Calculated properties

PBEsol+SOC predicts that Pd3CuGa2 (P4/mmm) has a density of states within about 0.2 eV of the Fermi energy of 0.371 states/eV per atom.
HSE06 gives Zr3Ti3Ge2As (P-62m) a density of states within about 0.2 eV of the Fermi energy of 0.244 states/eV per atom.
PBEsol predicts that Sc2Au3Ag intermetallic (#99) has a density of states within about 0.2 eV of the Fermi energy of 0.337 states/eV per atom, a G_Hill of 52.73 GPa, a Young's modulus (Voigt–Reuss–Hill average) of 139.2 GPa, an elastic constant C11 of 159.7 GPa, an elastic constant C12 of 120.6 GPa and an elastic constant C13 of 92.66 GPa.
r²SCAN predicts that Sr2ZnCd3Sn2Si2 (#5) (keeping the Sr2ZnCd3Ge2Si2 lattice) has a density of states within about 0.2 eV of the Fermi energy of 0.181 states/eV per atom.